DFT results

Q: What does r2SCAN give for rubidium potassium neptunium fluoride (Rb2KNpF8) (space group I-4m2)?
A: The theoretical Eg (direct) is 0.93 eV and the theoretical SOC-corrected band gap is 0.84 eV.

Q: What does r2SCAN give for francium neptunium fluoride (Fr4NpF10) (space group I4/m)?
A: The shortest Np–F bond length is 2.12 Å and the shortest Fr–F bond length is 2.85 Å.

Q: What does r2SCAN give for Ag6Zn5 (space group C2/m)?
A: The Im ε_inter at ħω = 3 eV is 6.9 and the Im ε_inter at ħω = 5 eV is 3.0.

Task: estimate the r2SCAN result for Ba6Mg7H26 (space group Immm).
Answer: me* 0.97 m_e

Task: estimate the r²SCAN+rVV10 result for Sc4Bi2SbTe (space group P2/m).
Answer: maximum ρλ over the transport axes 26.8 ×10⁻¹⁶ Ω m²

Q: What does r2SCAN give for Hf2Zr3TiN6 (space group C2/m)?
A: The elastic tensor component C11 is 474 GPa, the elastic tensor component C12 is 147 GPa, the elastic tensor component C13 is 185 GPa, the elastic tensor component C22 is 471 GPa, the elastic tensor component C23 is 182 GPa and the elastic tensor component C33 is 442 GPa.

Q: What does r2SCAN give for KRhAs2O7 (space group P-1)?
A: The 3p-projected electron count per K site in the occupied bands is 6.0, the centre of gravity of the occupied K 3p states with respect to the top of the valence band is -12.63 eV, the 4d-projected electron count per Rh site in the occupied bands is 7.2, the centre of gravity of the occupied Rh 4d states with respect to the top of the valence band is -2.01 eV, the 4s-projected electron count per As site in the occupied bands is 0.6 and the centre of gravity of the occupied As 4s states with respect to the top of the valence band is -10.21 eV.

Task: estimate the r2SCAN result for silver copper indium sulfide (AgCuIn2S4) (space group I-4).
Answer: 5p-projected electron count per In site in the occupied bands 1.5, 3p-projected electron count per S site in the occupied bands 4.8 and centre of gravity of the occupied S 3p states with respect to the top of the valence band -3.62 eV